According to HSE06 hybrid DFT, the B_{C} defect in MgK₂C₂O₆ in R3̄m, No. 166 (1 in 8) has a substitution energy of -0.39 eV.

At the DD-r2SCANH level, the neutral Fᵢ defect in Tl₂FrF₇ in Cmmm, No. 65 (30-atom cell) shows a theoretical HOMO-LUMO energy gap ΔEHL of 5.012 eV, a net μ_spin per cell of 1 μB and a maximum atom-resolved spin moment of 0.745 μB.

At the SCAN level, a sheet of ZnPSeS₂ shows an ionization potential (IP) of 6.14 eV.

At the r2SCAN meta-GGA level, Sc₃Te₄ in C2/m, No. 12 shows a theoretical energy gap of 0.00 eV.